Computed values

PET-OMAD-S (machine-learned potential) gives a neutral V(Ba) center in Au2BaGeSn (space group P4/nmm, #129) (pure-element reservoirs, 30-atom supercell) a defect formation enthalpy ΔHf of 3.54 eV.